DFT results

Within r2SCAN meta-GGA, monoclinic GaGeMn<sub>2</sub>Ni<sub>4</sub> (space group C2/m, no. 12) is found to have a net moment of 1.16 μB/atom.
Within GGA-PBE, hexagonal BaO<sub>3</sub>P (space group P6<sub>3</sub>mc, no. 186) is found to have an energy of formation of -2.65 eV/atom.